DFT results

* CaGaIn3Ti2 (space group #42): PET-OMat-S (machine-learned potential) Hill-averaged shear modulus GH 34.72 GPa, VRH-averaged elastic modulus E 88.36 GPa, highest zone-center phonon frequency of the computed cell 231.1 cm⁻¹, energy of mixing ΔE_mix (reference states: CaTi2Ga4 and CaTi2In4, both in space group I4/mmm) 15.43 meV per atom, νH 0.272, longitudinal sound velocity vl (polycrystalline) 4.266 km s⁻¹
* Ba3S5Si (space group #215): SevenNet-0+D3(BJ) (machine-learned potential) Hill-averaged shear modulus GH 14.61 GPa, VRH-averaged elastic modulus E 39.11 GPa, elastic stiffness constant C11 53.58 GPa, elastic stiffness constant C12 33.77 GPa, elastic stiffness constant C44 18.96 GPa, highest zone-center phonon frequency of the computed cell 449.2 cm⁻¹
* Ag2GeHgSe3Te (space group #8): GGA-PBEsol Hill-averaged shear modulus GH 14.22 GPa, VRH-averaged elastic modulus E 38.70 GPa, νH 0.361, longitudinal sound velocity vl (polycrystalline) 3.160 km s⁻¹, polycrystalline transverse sound velocity 1.473 km s⁻¹, θD from elastic constants 164.5 K
* PtRh2Ru (space group #99): MACE-MPA-0 (machine-learned potential) Hill-averaged shear modulus GH 139.7 GPa, VRH-averaged elastic modulus E 360.0 GPa, elastic stiffness constant C11 496.0 GPa, elastic stiffness constant C12 145.6 GPa, elastic stiffness constant C13 213.9 GPa, elastic stiffness constant C33 411.1 GPa